Simulation summary

triclinic Br6 In2 K1 Ti1 (P-1) | r2SCAN+U+rVV10 | field gradient Vzz (K) 1.49 ×10²¹ V/m² | field gradient's asymmetry (K) 0.15 | quadrupole coupling size (K) 2.18 MHz | highest NQR line (K) 1.09 MHz | field gradient Vzz (In) -2.80 ×10²¹ V/m² | field gradient's asymmetry (In) 0.34
orthorhombic Ba1 Ge3 Pd1 (Cmcm) | DFT-r2SCAN | field gradient Vzz (Ba) 3.45 ×10²¹ V/m² | field gradient's asymmetry (Ba) 0.24 | quadrupole coupling size (Ba) 19.7 MHz | highest NQR line (Ba) 9.93 MHz | field gradient Vzz (Pd) -1.95 ×10²¹ V/m² | field gradient's asymmetry (Pd) 0.12
hexagonal As1 C2 Ge1 Ti4 (P-6m2) | DFT-r2SCAN | field gradient Vzz (Ge) -22.0 ×10²¹ V/m² | field gradient's asymmetry (Ge) 0.00 | quadrupole coupling size (Ge) 104 MHz | highest NQR line (Ge) 17.4 MHz | field gradient Vzz (C) 0.14 ×10²¹ V/m² | field gradient's asymmetry (C) 0.00
tetragonal Al2 Sn1 Y2 (P4/mbm) | DFT-r2SCAN | field gradient Vzz (Y) -7.99 ×10²¹ V/m² | field gradient's asymmetry (Y) 0.61 | field gradient Vzz (Al) 2.40 ×10²¹ V/m² | field gradient's asymmetry (Al) 0.88 | quadrupole coupling size (Al) 8.51 MHz | highest NQR line (Al) 2.29 MHz
Ba2CaO3 (P-3m1) | DFT-r2SCAN | field gradient Vzz (Ba) -9.75 ×10²¹ V/m² | field gradient's asymmetry (Ba) 0.00 | quadrupole coupling size (Ba) 55.6 MHz | highest NQR line (Ba) 27.8 MHz | field gradient Vzz (Ca) 2.44 ×10²¹ V/m² | field gradient's asymmetry (Ca) 0.00
trigonal Cl6 Co1 Ni1 Rb1 (P312) | r2SCAN+U+rVV10 | field gradient Vzz (Rb) -4.85 ×10²¹ V/m² | field gradient's asymmetry (Rb) 0.00 | quadrupole coupling size (Rb) 15.7 MHz | highest NQR line (Rb) 7.83 MHz | field gradient Vzz (Ni) 0.46 ×10²¹ V/m² | field gradient's asymmetry (Ni) 0.00
hexagonal Hf1 In1 Rh1 (P-62m) | DFT-r2SCAN | field gradient Vzz (Hf) 7.39 ×10²¹ V/m² | field gradient's asymmetry (Hf) 0.87 | quadrupole coupling size (Hf) 602 MHz | highest NQR line (Hf) 119 MHz | field gradient Vzz (In) 10.5 ×10²¹ V/m² | field gradient's asymmetry (In) 0.16
hexagonal As1 C1 Hf2 (P6_3/mmc) | DFT-r2SCAN | field gradient Vzz (As) -1.15 ×10²¹ V/m² | field gradient's asymmetry (As) 0.00 | quadrupole coupling size (As) 8.68 MHz | highest NQR line (As) 4.34 MHz
triclinic Cl8 Co1 Fe2 Tl1 (P-1) | r2SCAN+U+rVV10 | field gradient Vzz (Fe) 11.1 ×10²¹ V/m² | field gradient's asymmetry (Fe) 0.37
orthorhombic Co1 F2 (Pnma) | r2SCAN+U | field gradient Vzz (Co) 8.94 ×10²¹ V/m² | field gradient's asymmetry (Co) 0.43 | quadrupole coupling size (Co) 90.8 MHz | highest NQR line (Co) 19.1 MHz
FeB-type ZrGe | DFT-r2SCAN | field gradient Vzz (Zr) -1.65 ×10²¹ V/m² | field gradient's asymmetry (Zr) 0.62 | quadrupole coupling size (Zr) 7.01 MHz | highest NQR line (Zr) 1.97 MHz | field gradient Vzz (Ge) -6.86 ×10²¹ V/m² | field gradient's asymmetry (Ge) 0.60
orthorhombic Al2 Sc1 Zr1 (Pmmm) | DFT-r2SCAN | field gradient Vzz (Sc) -1.55 ×10²¹ V/m² | field gradient's asymmetry (Sc) 0.37 | quadrupole coupling size (Sc) 8.24 MHz | highest NQR line (Sc) 1.74 MHz | field gradient Vzz (Zr) -3.91 ×10²¹ V/m² | field gradient's asymmetry (Zr) 0.35
hexagonal Ca2 Li1 P3 Zn2 (P6_3/mmc) | DFT-r2SCAN | field gradient Vzz (Li) 0.37 ×10²¹ V/m² | field gradient's asymmetry (Li) 0.00 | quadrupole coupling size (Li) 0.362 MHz | highest NQR line (Li) 0.181 MHz | field gradient Vzz (Ca) -0.41 ×10²¹ V/m² | field gradient's asymmetry (Ca) 0.00
Cs3RuF6 (C2/m) | DFT-r2SCAN | field gradient Vzz (Ru) 19.6 ×10²¹ V/m² | field gradient's asymmetry (Ru) 0.62 | quadrupole coupling size (Ru) 218 MHz | highest NQR line (Ru) 61.4 MHz
orthorhombic Fe1 In1 S3 Zr1 (Cmcm) | DFT-r2SCAN | field gradient Vzz (Zr) 2.10 ×10²¹ V/m² | field gradient's asymmetry (Zr) 0.24 | quadrupole coupling size (Zr) 8.95 MHz | highest NQR line (Zr) 2.66 MHz
tetragonal ordered CdTe0.5Se0.25S0.25 (I-42m) | r2SCAN+rVV10 | field gradient Vzz (Cd) -1.64 ×10²¹ V/m² | field gradient's asymmetry (Cd) 0.24 | field gradient Vzz (Te) 8.42 ×10²¹ V/m² | field gradient's asymmetry (Te) 0.00 | field gradient Vzz (Se) -7.26 ×10²¹ V/m² | field gradient's asymmetry (Se) 0.00
CoTaO4 (P2/c) | r2SCAN+U | field gradient Vzz (Co) 0.86 ×10²¹ V/m² | field gradient's asymmetry (Co) 0.23 | quadrupole coupling size (Co) 8.76 MHz | highest NQR line (Co) 1.87 MHz | field gradient Vzz (Ta) 23.2 ×10²¹ V/m² | field gradient's asymmetry (Ta) 0.37
tetragonal Cu1 K5 O2 Se1 (P4/mmm) | r2SCAN+rVV10 | field gradient Vzz (Cu) -9.93 ×10²¹ V/m² | field gradient's asymmetry (Cu) 0.00 | quadrupole coupling size (Cu) 52.8 MHz | highest NQR line (Cu) 26.4 MHz | field gradient Vzz (O) 5.63 ×10²¹ V/m² | field gradient's asymmetry (O) 0.00
Sr2Ag4InGa3 (P-4m2) | DFT-r2SCAN | field gradient Vzz (Sr) 1.34 ×10²¹ V/m² | field gradient's asymmetry (Sr) 0.26 | quadrupole coupling size (Sr) 9.91 MHz | highest NQR line (Sr) 1.64 MHz | field gradient Vzz (In) -8.82 ×10²¹ V/m² | field gradient's asymmetry (In) 0.00
orthorhombic Be1 Zr1 (Cmcm) | DFT-r2SCAN | field gradient Vzz (Zr) 2.08 ×10²¹ V/m² | field gradient's asymmetry (Zr) 0.84 | quadrupole coupling size (Zr) 8.84 MHz | highest NQR line (Zr) 2.40 MHz | field gradient Vzz (Be) 0.35 ×10²¹ V/m² | field gradient's asymmetry (Be) 0.04
KAuPSeS2 (C2/m) | r2SCAN+rVV10 | field gradient Vzz (K) -0.58 ×10²¹ V/m² | field gradient's asymmetry (K) 0.65 | quadrupole coupling size (K) 0.845 MHz | highest NQR line (K) 0.451 MHz | field gradient Vzz (P) -1.65 ×10²¹ V/m² | field gradient's asymmetry (P) 0.31
triclinic Nb1 Pd1 V1 (P-1) | DFT-r2SCAN | field gradient Vzz (Nb) 3.28 ×10²¹ V/m² | field gradient's asymmetry (Nb) 0.83 | quadrupole coupling size (Nb) 25.4 MHz | highest NQR line (Nb) 3.98 MHz | field gradient Vzz (V) -1.97 ×10²¹ V/m² | field gradient's asymmetry (V) 0.41
rhombohedral La1 O8 S2 Tl1 (R-3m) | DFT-r2SCAN | field gradient Vzz (Tl) 2.62 ×10²¹ V/m² | field gradient's asymmetry (Tl) 0.00 | field gradient Vzz (La) -24.4 ×10²¹ V/m² | field gradient's asymmetry (La) 0.00 | quadrupole coupling size (La) 121 MHz | highest NQR line (La) 26.0 MHz
orthorhombic Ag1 Ca1 Sn2 (Cmcm) | DFT-r2SCAN | field gradient Vzz (Ca) 0.80 ×10²¹ V/m² | field gradient's asymmetry (Ca) 0.24 | quadrupole coupling size (Ca) 0.786 MHz | highest NQR line (Ca) 0.167 MHz | field gradient Vzz (Ag) 1.13 ×10²¹ V/m² | field gradient's asymmetry (Ag) 0.17
monoclinic Ca10 F2 O24 P5 V1 (Pm) | DFT-r2SCAN | field gradient Vzz (V) -2.73 ×10²¹ V/m² | field gradient's asymmetry (V) 0.47 | quadrupole coupling size (V) 3.43 MHz | highest NQR line (V) 0.718 MHz
MgSnGeCl6 (P42nm) | r2SCAN+rVV10 | field gradient Vzz (Mg) 0.36 ×10²¹ V/m² | field gradient's asymmetry (Mg) 0.98 | quadrupole coupling size (Mg) 1.72 MHz | highest NQR line (Mg) 0.456 MHz | field gradient Vzz (Sn) -2.66 ×10²¹ V/m² | field gradient's asymmetry (Sn) 0.80
triclinic C15H11NO2S6 (P-1) | r2SCAN+rVV10 | field gradient Vzz (N) -9.81 ×10²¹ V/m² | field gradient's asymmetry (N) 0.35 | quadrupole coupling size (N) 4.85 MHz | highest NQR line (N) 4.06 MHz
monoclinic As1 Se5 Ti4 (C2/m) | DFT-r2SCAN | field gradient Vzz (As) 1.14 ×10²¹ V/m² | field gradient's asymmetry (As) 0.15 | quadrupole coupling size (As) 8.61 MHz | highest NQR line (As) 4.32 MHz
orthorhombic Ba1 Cu1 Sc1 Se1 Te2 (Cmcm) | r2SCAN+rVV10 | field gradient Vzz (Te) 7.22 ×10²¹ V/m² | field gradient's asymmetry (Te) 0.36 | field gradient Vzz (Se) 6.53 ×10²¹ V/m² | field gradient's asymmetry (Se) 0.04
Sr2RhPdAl6 (R-3m) | DFT-r2SCAN | field gradient Vzz (Pd) 3.85 ×10²¹ V/m² | field gradient's asymmetry (Pd) 0.00 | quadrupole coupling size (Pd) 61.5 MHz | highest NQR line (Pd) 18.4 MHz | field gradient Vzz (Al) -3.67 ×10²¹ V/m² | field gradient's asymmetry (Al) 0.30
monoclinic La1 O6 Os1 Sr2 (P2_1/c) | DFT-r2SCAN | field gradient Vzz (Sr) -5.11 ×10²¹ V/m² | field gradient's asymmetry (Sr) 0.23 | quadrupole coupling size (Sr) 37.7 MHz | highest NQR line (Sr) 6.26 MHz | field gradient Vzz (La) 3.69 ×10²¹ V/m² | field gradient's asymmetry (La) 0.46
orthorhombic At1 O2 Pb1 Sb1 (Cmcm) | DFT-r2SCAN | field gradient Vzz (O) -4.52 ×10²¹ V/m² | field gradient's asymmetry (O) 0.98 | quadrupole coupling size (O) 2.80 MHz | highest NQR line (O) 0.742 MHz | field gradient Vzz (At) 28.4 ×10²¹ V/m² | field gradient's asymmetry (At) 0.56